Simulation summary

## CrInAsO6 [P42nm]
r2SCAN+U results
volume: 10.4 Å³/atom

## CuCoYSi2 [I-4m2]
DFT (r2SCAN) results
site moments (Co): 1.34 μB
site moments (Cu): 0.08 μB

## YbTlCs2F6 [Fm-3m]
DFT (r2SCAN) results
energy of formation: -3.23 eV/atom

## ZnPtNi [C2/m]
DFT (r2SCAN) results
states at the Fermi level: 0.52 per eV per atom